Calculated properties

Pb<sub>3</sub>Be<sub>2</sub>S<sub>5</sub> (#166) by rev-vdW-DF2 => DOS near E<sub>F</sub> (about ±0.2 eV) 0.088 states/eV per atom
ScHfZr<sub>3</sub> (#8) by HSE => DOS near E<sub>F</sub> (about ±0.2 eV) 1.146 states/eV per atom
MnRuAs<sub>4</sub> (#10) by GGA-PBEsol => DOS near E<sub>F</sub> (about ±0.2 eV) 0.309 states/eV per atom, spin polarisation of the electronic states near the Fermi level -93.42 %, G<sub>H</sub> 105.8 GPa, VRH-averaged elastic modulus E 258.4 GPa, largest atomic spin magnetic moment 1.079 μB, Poisson's ratio (Hill) 0.221
Rh<sub>3</sub>Al (#221), constrained to the Rh<sub>3</sub>Ga lattice by GGA-PBEsol => DOS near E<sub>F</sub> (about ±0.2 eV) 0.966 states/eV per atom, Fermi velocity averaged over the Fermi surface 3.247 10⁵ m/s, direction-averaged ω<sub>p</sub> 5.295 eV, ρ × λ (directional average) 7.258 10⁻¹⁶ Ω m²
Sn8PbSi (I-4), on the lattice of Sn8GeSi by GGA-PBEsol => DOS near E<sub>F</sub> (about ±0.2 eV) 0.043 states/eV per atom
Zn<sub>4</sub>CuSi (#123) by r2SCAN+SOC => DOS near E<sub>F</sub> (about ±0.2 eV) 0.249 states/eV per atom
Mg<sub>5</sub>Cu (#189) by GGA-PBEsol => DOS near E<sub>F</sub> (about ±0.2 eV) 0.283 states/eV per atom, direction-averaged ω<sub>p</sub> 6.213 eV, basal-plane Drude plasma energy ħω_p 5.951 eV, ω<sub>p</sub> ∥ c 6.708 eV, ρ × λ (directional average) 13.18 10⁻¹⁶ Ω m², ab-plane ρ × λ 14.12 10⁻¹⁶ Ω m²
Nb<sub>2</sub>AgC (#166) by HSE => DOS near E<sub>F</sub> (about ±0.2 eV) 0.378 states/eV per atom, Fermi velocity averaged over the Fermi surface 5.838 10⁵ m/s